First-principles data

Crystal & Symmetry & Case & Method & Average DOS within approximately ±0.4 eV of the Fermi level [states/eV per atom] & Total spin magnetic moment of the cell [Bohr magnetons] & Largest local spin magnetic moment μ$_{spin}$ [Bohr magnetons] \\
\hline
TiAu$_{2}$ & I4/mmm & $\mathrm{Mg_{Ti}}$, dopant: Mg, 20% & r2SCAN meta-GGA & 0.473 & 0.000 & 0.000 \\